Calculated properties

TlSbTeSe (#160) was studied in r²SCAN+rVV10 shifted to the HSE06 gap, where its calculated onset above band gap equals 0.52 eV, its onset of direct absorption at 10 per μm equals 1.35 eV, its direct absorption at 589 nm equals 67 per μm and its efficiency of an ideal solar cell 0.5 μm thick by direct absorption equals 4.1 %. Li4HfIrO6 (C2) was studied in r²SCAN shifted to the HSE06 gap, where its calculated onset above band gap equals 0.14 eV, its onset of direct absorption at 10 per μm equals 2.54 eV, its direct absorption at 589 nm equals 4.9 per μm and its efficiency of an ideal solar cell 0.5 μm thick by direct absorption equals 21.1 %. Cs₃Nd₂ScTe₆ (#12) was studied in r²SCAN+rVV10 shifted to the HSE06 gap (remark: 4f levels left out), where its calculated onset above band gap equals 0.73 eV, its onset of direct absorption at 10 per μm equals 2.61 eV, its direct absorption at 589 nm equals 0.00 per μm and its efficiency of an ideal solar cell 0.5 μm thick by direct absorption equals 8.4 %. Fr4HgBi2 (R-3m) was studied in r²SCAN shifted to the HSE06 gap with spin–orbit coupling, where its calculated onset above band gap equals 0.66 eV, its onset of direct absorption at 10 per μm equals 1.57 eV, its direct absorption at 589 nm equals 22 per μm and its efficiency of an ideal solar cell 0.5 μm thick by direct absorption equals 7.2 %. Cs2Ag2TiTe4 (C222) was studied in r²SCAN+rVV10 shifted to the HSE06 gap, where its calculated onset above band gap equals 0.60 eV, its onset of direct absorption at 10 per μm equals 2.43 eV, its direct absorption at 589 nm equals 0.62 per μm and its efficiency of an ideal solar cell 0.5 μm thick by direct absorption equals 14.1 %. LiInTeSe (#24) was studied in r²SCAN+rVV10 shifted to the HSE06 gap, where its calculated onset above band gap equals 0.02 eV, its onset of direct absorption at 10 per μm equals 3.06 eV, its direct absorption at 589 nm equals 0.00 per μm and its efficiency of an ideal solar cell 0.5 μm thick by direct absorption equals 13.8 %. Within r²SCAN shifted to the HSE06 gap with spin–orbit coupling, Ba₂CaPbSe₄ (#10) is found to have a calculated onset above band gap of 0.05 eV, an onset of direct absorption at 10 per μm of 2.98 eV, a direct absorption at 589 nm of 0.00 per μm and an efficiency of an ideal solar cell 0.5 μm thick by direct absorption of 11.2 %. Within r²SCAN+rVV10 shifted to the HSE06 gap, RbBa₂NpS₅ (#71) is found to have a calculated onset above band gap of 0.24 eV, an onset of direct absorption at 10 per μm of 2.21 eV, a direct absorption at 589 nm of 9.1 per μm and an efficiency of an ideal solar cell 0.5 μm thick by direct absorption of 25.3 %. Within r²SCAN+rVV10 shifted to the HSE06 gap, HgNp₂Br₈ (#12) is found to have a calculated onset above band gap of 0.01 eV, an onset of direct absorption at 10 per μm of 1.14 eV, a direct absorption at 589 nm of 14 per μm and an efficiency of an ideal solar cell 0.5 μm thick by direct absorption of 27.3 %. KVI4 (P-1) was studied in r²SCAN+U+rVV10 shifted to the HSE06 gap, where its calculated onset above band gap equals 0.18 eV, its onset of direct absorption at 10 per μm equals 1.71 eV, its direct absorption at 589 nm equals 4.9 per μm and its efficiency of an ideal solar cell 0.5 μm thick by direct absorption equals 25.8 %. Tb₂HfS₅ (#62) was studied in r²SCAN shifted to the HSE06 gap (remark: 4f levels left out), where its calculated onset above band gap equals 0.55 eV, its onset of direct absorption at 10 per μm equals 3.25 eV, its direct absorption at 589 nm equals 0.17 per μm and its efficiency of an ideal solar cell 0.5 μm thick by direct absorption equals 11.4 %. Within r²SCAN+rVV10 shifted to the HSE06 gap, Na₂MgSnSe₄ (#5) is found to have a calculated onset above band gap of 0.09 eV, an onset of direct absorption at 10 per μm of 2.99 eV, a direct absorption at 589 nm of 0.00 per μm and an efficiency of an ideal solar cell 0.5 μm thick by direct absorption of 13.1 %. KNa3Au2P2 (Pm) was studied in r²SCAN shifted to the HSE06 gap, where its calculated onset above band gap equals 0.35 eV, its onset of direct absorption at 10 per μm equals 1.63 eV, its direct absorption at 589 nm equals 31 per μm and its efficiency of an ideal solar cell 0.5 μm thick by direct absorption equals 22.0 %. Within r²SCAN shifted to the HSE06 gap, Li₄Sc₃AlSe₈ (#166) is found to have a calculated onset above band gap of 0.49 eV, an onset of direct absorption at 10 per μm of 2.84 eV, a direct absorption at 589 nm of 1.0 per μm and an efficiency of an ideal solar cell 0.5 μm thick by direct absorption of 21.5 %. ZnAu₂O₄ (#141) was studied in r²SCAN shifted to the HSE06 gap, where its calculated onset above band gap equals 0.65 eV, its onset of direct absorption at 10 per μm equals 3.63 eV, its direct absorption at 589 nm equals 0.00 per μm and its efficiency of an ideal solar cell 0.5 μm thick by direct absorption equals 2.4 %. Within r²SCAN+rVV10 shifted to the HSE06 gap, CsPbI₂F (#123) is found to have a calculated onset above band gap of 0.02 eV, an onset of direct absorption at 10 per μm of 2.89 eV, a direct absorption at 589 nm of 0.00 per μm and an efficiency of an ideal solar cell 0.5 μm thick by direct absorption of 17.6 %.